Simulation summary

* monoclinic GaNbO4 (gallium niobate) [C2/m]: r²SCAN magnitude of CQ(Nb) 23.2 MHz, highest-frequency Nb NQR line 3.81 MHz